DFT results

isolated Ir adatom on Ir(111) with 0.25 ML C by r2SCAN+rVV10 (remark: the added element's arrangement is assumed) → minimum adatom–C distance in the ground-state adsorption geometry 1.90 Å, z_ad − z_top(clean) at the lowest-energy site 1.02 Å, Bader charge at the preferred adsorption site 0.33 e, magnitude of the Hirshfeld atomic spin population N↑ − N↓ of the adatom at the minimum-energy site 0.00 μB